1. amorphous InGaZnO_x (In/Ga/Zn molar ratio 3/1/1), In atom (bonded to 5 O; 3.49 Å from the defect) at an O vacancy holding one H (charge -1; as H on metal; the missing O was bonded to 2 In and 1 Zn; nearest metals Ga at 1.1 Å, Zn at 1.8 Å, Zn at 2.0 Å, In at 3.3 Å and Zn at 3.4 Å): HSE06 on r2SCAN geometries (remark: such values missed their lab check, which had only other elements; a learned potential made the glass; it may ionize in a larger cell; metals trap two of the electrons, and in HSE06 such forms are almost never as stable as charge +1) ¹¹⁵In nuclear quadrupole coupling constant (C_Q) 149 MHz
2. amorphous In-Ga-Zn oxide (In:Ga:Zn = 3:2:1), In atom (bonded to 5 O; 3.49 Å from the defect) at interstitial H (charge +1; as a hydroxyl; nearest metals Ga at 2.4 Å, Ga at 2.7 Å, In at 2.8 Å, Ga at 3.1 Å and Ga at 3.4 Å): LAK on r2SCAN geometries (remark: such values missed their lab check, which had only other elements; a learned potential made the glass) ¹¹⁵In nuclear quadrupole coupling constant (C_Q) 229 MHz